1. TiSi$_3$O$_8$ in Immm: HSE06 computed band gap 3.65 eV
2. TeSe$_5$ in C2: HSE06@PBE computed band gap 1.23 eV
3. BiI3-type VBr$_3$, ultrathin sheet, 1-layer-thick film: LDA computed band gap 0.00 eV
4. H$_2$Zn$_4$AsPO$_{10}$ in P1: HSE06@PBE computed band gap 4.83 eV